Within EAM (force field), PtCu3Al4 [P4/mmm] (remark: doubtful: it relaxed to a cell whose proportions differ from the given one's by over 8%) is found to have an elastic constant C11 of 62.35 GPa, an elastic constant C12 of 96.78 GPa, an elastic constant C13 of 86.68 GPa, an elastic constant C33 of 178.1 GPa and an elastic constant C44 of 41.73 GPa.

Within PET-MAD-S 1.6+D3(BJ) (machine-learned potential), CClN [P4/nmm] is found to have an elastic constant C11 of 8.41 GPa, an elastic constant C12 of 9.04 GPa, an elastic constant C13 of 1.31 GPa, an elastic constant C33 of 59.12 GPa and an elastic constant C44 of 2.76 GPa.

LiCu2InTiSe4 [P-42m] was studied in PET-OMat-S (machine-learned potential), where its elastic constant C11 equals 53.95 GPa, its elastic constant C12 equals 26.77 GPa, its elastic constant C13 equals 26.00 GPa, its elastic constant C33 equals 48.76 GPa and its elastic constant C44 equals -7.83 GPa.

Ni5CuSb2 [R-3m] was studied in PET-OMat-S (machine-learned potential), where its elastic constant C11 equals 236.1 GPa, its elastic constant C12 equals 131.4 GPa, its elastic constant C13 equals 100.4 GPa, its elastic constant C33 equals 264.7 GPa and its elastic constant C44 equals 23.82 GPa.

Within r2SCAN, Ta4Ti3 [P6/mmm] (remark: doubtful: the cell is unstable against strain in DFT) is found to have an elastic constant C11 of 187.7 GPa, an elastic constant C12 of 102.2 GPa, an elastic constant C13 of 150.0 GPa, an elastic constant C33 of 260.9 GPa and an elastic constant C44 of -83.60 GPa.

AuCuSO [R3m] was studied in PBEsol (remark: doubtful: the cell is unstable against strain in DFT), where its elastic constant C11 equals 67.66 GPa, its elastic constant C12 equals 94.87 GPa, its elastic constant C13 equals 98.13 GPa, its elastic constant C33 equals 218.3 GPa and its elastic constant C44 equals 2.26 GPa.

Within PBEsol, SrAg2SeTe [P3m1] is found to have an elastic constant C11 of 79.45 GPa, an elastic constant C12 of 40.08 GPa, an elastic constant C13 of 36.75 GPa, an elastic constant C33 of 76.15 GPa and an elastic constant C44 of -0.15 GPa.

Within SevenNet-l3i5 (machine-learned potential), In2Ga2NAs3 [P3m1] is found to have an elastic constant C11 of -223.8 GPa, an elastic constant C12 of 351.3 GPa, an elastic constant C13 of 42.11 GPa, an elastic constant C33 of 123.8 GPa and an elastic constant C44 of 12.03 GPa.

CsBrF2 [R-3m] was studied in AM05, where its elastic constant C11 equals 15.66 GPa, its elastic constant C12 equals 8.07 GPa, its elastic constant C13 equals 8.46 GPa, its elastic constant C33 equals 15.16 GPa and its elastic constant C44 equals -0.08 GPa.

SrCu2CdSb2 [P-3m1] was studied in PET-MAD-S 1.6 (machine-learned potential), where its elastic constant C11 equals 106.1 GPa, its elastic constant C12 equals 47.13 GPa, its elastic constant C13 equals 35.53 GPa, its elastic constant C33 equals 67.79 GPa and its elastic constant C44 equals 5.15 GPa.

Within r2SCAN, Hg2BeSeTe2 [P3m1] (remark: doubtful: the cell is unstable against strain in DFT) is found to have an elastic constant C11 of 33.20 GPa, an elastic constant C12 of 59.35 GPa, an elastic constant C13 of 34.84 GPa, an elastic constant C33 of 94.13 GPa and an elastic constant C44 of 14.01 GPa.

TaCdCu [P4/nmm] was studied in PET-OMat-S (machine-learned potential), where its elastic constant C11 equals 179.7 GPa, its elastic constant C12 equals 86.44 GPa, its elastic constant C13 equals 75.59 GPa, its elastic constant C33 equals 124.0 GPa and its elastic constant C44 equals 32.95 GPa.